{"formula": "OH-terminated amorphous SiO2 (4.1 OH nm⁻²)", "case": "Hf atom (bonded to 4 O, and to O of the surface) of intact adsorbed Hf(OMe)4, adsorbate coverage of 0.69 per nm²", "xc": "PBEsol ΔSCF on r2SCAN+rVV10 geometries", "remark": "its lab check passed, but had no case like this; one small patch, and a learned potential made the glass; the surface is metastable, as it has a lower form; its calibration, in a metal, may not carry over; less sure for a transition metal in a compound", "hafnium 4f7/2 ionisation energy referred to the adsorbate-free surface's vacuum level after calibration against a single measured line [eV]": 21.61}
{"formula": "gaseous tris(tert-butoxo)bismuth (Bi(OtBu)3)", "case": "Bi atom (bonded to 3 O), free molecule", "xc": "RPBE ΔSCF on r2SCAN+rVV10 geometries", "remark": "its lab check passed, but lacked some of these elements; its calibration, in a metal, may not carry over", "vacuum-referenced Bi 4f7/2 core-level binding energy calibrated against one experimental peak [eV]": 164.40}
{"formula": "fluorinated bixbyite In2O3(111) surface with 3.4 bridging F/nm²", "case": "etch step HF(g) → F (on 1 In) + H (on 1 O) (HF splitting its H-F bond, starting over In and O), periodic slab with a lateral area of 1.78 nm²", "xc": "r2SCAN+rVV10", "remark": "not checked against measurements; no saddle was found; the barrier from the intact adsorbed state is unknown", "energy barrier measured from the path's initial state [eV]": 0.00}
{"formula": "underdense amorphous InGaZnO4 of density 5.24 g/cm³", "case": "O atom (of a hydroxyl; neighbours Ga at 1.85 Å (which has 4 O), In at 2.18 Å (5 O); H at 0.992 Å; 0.99 Å from the defect) at interstitial H (charge -1; as a hydroxyl; nearest metals Ga at 2.5 Å, In at 2.6 Å, Zn at 2.8 Å, In at 3.0 Å and In at 3.1 Å)", "xc": "HSE06 ΔSCF on r2SCAN geometries", "remark": "a learned potential made the glass; metals trap two of the electrons, and in HSE06 such forms are almost never as stable as charge +1; without the cell's charged background, about 0.2 eV higher per unit of positive charge", "O 1s XPS binding energy shift vs. the mean over O atoms in the defect-free film [eV]": 0.85}
{"formula": "wurtzite ZnO", "sg": "P63mc", "case": "Cu on Zn's site next to interstitial Li, in its lowest form at each charge", "xc": "hybrid DFT (HSE06)", "remark": "not checked against measurements", "lowest eigenvalue of the elastic dipole tensor in charge state 0 (positive for lattice expansion) [eV]": 6.2, "intermediate eigenvalue of the elastic dipole tensor in charge state 0 (positive for lattice expansion) [eV]": 6.3, "largest eigenvalue of the defect force-dipole tensor at charge 0 (positive when the defect expands the lattice) [eV]": 10.3}
{"formula": "amorphous In-Ga-Zn oxide (In:Ga:Zn = 3:2:1)", "case": "Zn atom (neighbours O at 1.95, 1.97, 1.98 and 2.03 Å; H at 1.67 Å; nearest metal In at 3.04 Å; 1.67 Å from the defect) at interstitial H (charge 0; as H on metal; nearest metals Zn at 1.7 Å, Zn at 2.3 Å, Ga at 2.9 Å, Ga at 3.2 Å and Ga at 3.3 Å)", "xc": "DFT (r2SCAN)", "remark": "a learned potential made the glass; the structure isn't a minimum in HSE06; the isotropic part lacks core polarization; this form is never the stable one in HSE06", "isotropic ⁶⁷Zn hyperfine coupling constant [MHz]": -25.7, "⁶⁷Zn hyperfine coupling A_xx (smallest-magnitude principal value) [MHz]": 1.3, "intermediate-magnitude principal value of the ⁶⁷Zn hyperfine tensor [MHz]": -27.1, "principal ⁶⁷Zn HFCC (largest in magnitude) [MHz]": -51.3}
{"formula": "Mo2C", "sg": "Pbcn", "case": "Ni migration by the vacancy mechanism, on Mo's site, paired with a vacancy of Mo, axes a < c < b", "xc": "optB86b-vdW on r2SCAN geometries", "remark": "not checked against measurements", "solute–vacancy binding enthalpy at 0 K (positive when the pair is bound) [eV]": 0.37}
{"formula": "non-crystalline Al2SiO5", "case": "reaction Si-O + H2O → Si-OH + H-O of one molecule with one Si-O bond, attack on Si with 4 O ligands, at one bond of length 1.61 Å selected for a low TS, leaving O attached to 1 Si and 1 Al at 122° relative to the bond", "xc": "r2SCAN on r2SCAN+rVV10 geometries", "remark": "barely checked against measurements; a learned potential made the glass; other bonds change too; probably about 0.2 eV too low, to judge by coupled cluster on molecules; the search is unsure in glasses with a metal; the attacked bond doesn't fully break", "barrier height ΔE‡ relative to the infinitely separated molecule and glass [eV]": -0.21}
{"formula": "amorphous 10:1:1 indium-gallium-zinc oxide", "case": "Ga atom (bonded to 4 O; to 5 O without the defect; 3.60 Å from the defect) at interstitial H (charge -1; as a hydroxyl; nearest metals Ga at 2.4 Å, In at 2.4 Å, Zn at 2.6 Å, In at 2.8 Å and In at 3.1 Å)", "xc": "LAK on r2SCAN geometries", "remark": "such values missed their lab check; a learned potential made the glass; metals trap two of the electrons, and in HSE06 such forms are almost never as stable as charge +1; includes a lasting rearrangement of the glass", "⁷¹Ga quadrupole coupling constant (C_Q) [MHz]": 22.7}
{"formula": "gas-phase dissociative electron attachment e⁻ + InMe2(SiMe3) → InMe(SiMe3)⁻ + CH3", "xc": "PBE0-D3(BJ)//ωB97X-D3(BJ)", "remark": "not checked against measurements", "reaction threshold energy from thermochemistry at 0 K [eV]": 1.34}
{"formula": "OH(ads) on IrAl(110), mixed Al–Ir termination", "case": "simulation cell of 1.02 nm² in the surface plane", "xc": "RPBE//rev-vdW-DF2", "remark": "not checked against measurements", "E_f per adsorbate at 1.0 nm⁻² (average, referenced to H2O(g) and H2(g)) [eV]": -0.07, "E_f per adsorbate at 3.9 nm⁻² (average, referenced to H2O(g) and H2(g)) [eV]": -0.14}
{"formula": "reaction WOF4(g) + e⁻ → WF4⁺(g) + O⁻(g) + e⁻", "xc": "r2SCAN-D4//ωB97X-D3(BJ)", "remark": "not checked against measurements", "reaction threshold energy from thermochemistry at 0 K [eV]": 14.73}
{"formula": "AlN (aluminum nitride)", "case": "arsenic at an interstitial site, q = -1, defect density 1×10²⁰ cm⁻³, without phonon-carrier scattering, orientational average", "xc": "HSE06 (partly with r2SCAN force constants) + T-matrix and Boltzmann transport", "remark": "the same calculation in r2SCAN missed its lab check on dopants that give free carriers; the defect's scattering is probably a little low; rough, as a distortion around the defect is nearly unstable", "thermal conductivity (lattice part, 200 K) [W/mK]": 84.8, "thermal conductivity (lattice part, 400 K) [W/mK]": 63.2, "thermal conductivity (lattice part, 600 K) [W/mK]": 50.9}
{"formula": "monoclinic HfO2", "sg": "P21/c", "case": "interstitial Hf, net spin 1 μB at charge +1 and 0 μB at charge 0, in a metastable form at charge 0", "xc": "DFT (r2SCAN)", "remark": "one vibration describes it poorly; such barriers missed their lab check, and real ones can be far lower", "ΔE_b for electron capture, q = +1 (classical, from potential energy curves along the configuration coordinate) [eV]": 0.00, "Marcus-theory energy barrier to electron capture, initial charge +1 [eV]": 0.00}
{"formula": "gas-phase electron-impact dissociative ionization e + NbO(NH2)2 → NbO(NH2)⁺ + NH2 + 2e", "xc": "r2SCAN-D4//ωB97X-D3(BJ)", "remark": "not checked against measurements", "reaction threshold energy from thermochemistry at 0 K [eV]": 11.25}
{"formula": "otherwise H-saturated Si(110)", "case": "reaction Ge2H6(g) → GeH3* + GeH3* (dissociative adsorption) at two bonded surface atoms (bare Si and bare Si), 1.25 nm² slab cell", "xc": "rev-vdW-DF2//r2SCAN+rVV10", "remark": "not checked against measurements; other bonds change too; the product isn't quite the equation's", "energy of the product relative to the separated reactants [eV]": -1.09}
{"formula": "bare RuAl(110)", "case": "Cl atom (in Cl3Hf; bonded to Hf; Cl-Hf 2.38 Å) of reacted HfCl4 (split into Cl3Hf (on Al and Ru) and Cl (on Al and Ru)), coverage 1.00 per nm²", "xc": "r2SCAN+rVV10", "remark": "other products may be lower", "perpendicular height above the outermost heavy atom of the adsorbate-free substrate [angstrom]": 2.9}
{"formula": "MoNI* dissociation to MoI* and N* on β-Mo2N(001) (Mo/N termination)", "xc": "optB88-vdW//rev-vdW-DF2", "remark": "this method puts whole depositions too far uphill", "surface reaction energy ΔE, each adsorbate in its own cell [eV]": 0.50}
{"formula": "hydroxylated rutile SnO2(110) with 4.7 terminal and 4.7 bridging OH groups per nm²", "case": "reaction O-H* + Sn(NMe2)4 → O-Sn(NMe2)3* + HNMe2 (first ligand exchange), 1.29 nm² slab cell", "xc": "HSE06-D3(BJ)//r2SCAN+rVV10", "remark": "r2SCAN+rVV10 missed its lab check on barriers; a barrierless path may exist; other bonds change too; sensitive to the slab's thickness", "E_a,rev (from adsorbed products) [eV]": 0.83, "maximum uphill energy along the full pathway through desorption, from any state to any later one [eV]": 0.72}
{"formula": "gas-phase dissociative electron attachment e⁻ + SnMe3(dmae) → SnMe2(dmae) + CH3⁻", "case": "dmae: 2-dimethylaminoethoxo", "xc": "ωB97M-V//ωB97X-D3(BJ)", "remark": "not checked against measurements", "reaction threshold energy from thermochemistry at 0 K [eV]": 2.77}
{"formula": "an isolated pair of neutral Kr and Te atoms", "case": "lowest electronic state found, relative to the separate atoms", "xc": "scalar-relativistic ωB97M-V", "remark": "not checked against measurements", "pair potential V(r) at r = 2.2 Å [eV]": 2.667, "pair potential V(r) at r = 2.4 Å [eV]": 1.489, "pair potential V(r) at r = 2.6 Å [eV]": 1.047, "pair potential V(r) at r = 2.8 Å [eV]": 0.663, "pair potential V(r) at r = 3 Å [eV]": 0.317, "pair potential V(r) at r = 3.25 Å [eV]": 0.105}
{"formula": "supported Ir_3 cluster on bare InP(110)", "case": "best structure found, including reacted configurations", "xc": "DFT (PBEsol)", "remark": "the same calculation in r2SCAN+rVV10 missed its lab check; may include a change of the surface itself; an atom lies within the surface; it reacts with the surface, and a lower structure may well be missing", "E/atom above the bulk metal [eV]": 0.70, "per-atom atomisation energy of the adsorbed cluster into gas-phase atoms, leaving the clean slab [eV]": 7.68}
{"formula": "Mo3Al2C", "sg": "P4132", "case": "r2SCAN structure", "xc": "hybrid DFT (HSE06)", "average Fermi velocity [×10⁵ m/s]": 2.66}
{"formula": "a-Si3N4 surface bearing 4.3 NH2 groups and 4.3 NH groups per nm²", "case": "reaction C2H5S2* + H* → ethanedithiol at a full inhibitor layer of 1,2-ethanedithiol (bound by ethanedithiol + NH2* → C2H5S2* + NH3; 3.4 per nm²), lateral cell area: 1.16 nm²", "xc": "r2SCAN+rVV10", "remark": "this method missed its lab check on layers' densities and losses; a lower path may exist; its edge-sharing tetrahedra may be unusually reactive; one patch of a glass that a learned potential made; the products lie above the transition state; the reference surface relaxed to a lower form; the slab has a lower form", "energy barrier [eV]": 2.40}